DFT results

| Crystal | Symmetry | Method | Refraction index | Optical birefringence |
|---|---|---|---|---|
| LiZnSi2P | R3m | r2SCAN, of the electrons alone | 3.498 | 0.150 |